{"compound": "PbCd2STe2", "space_group": "Imm2", "system": "+0.5% biaxial strain in the (001) plane", "method": "r2SCAN", "strain energy E_s [meV/atom]": 0.123, "avg. in-plane stress (+ = tension) [GPa]": 0.137}
{"compound": "Cu3BiO6", "space_group": "Cmmm", "method": "BEEF-vdW", "volume per atom [Å³ per atom]": 11.8}
{"compound": "Mg2Cd5S5Se2", "space_group": "Cm", "method": "r2SCANh", "calculated lowest direct bandgap [eV]": 2.275, "median optical transition energy [eV]": 6.856}
{"compound": "Au2Cu", "space_group": "Cmmm", "method": "PET-MAD-S 1.6 (machine-learned potential)", "formation energy per atom [eV atom⁻¹]": -0.01}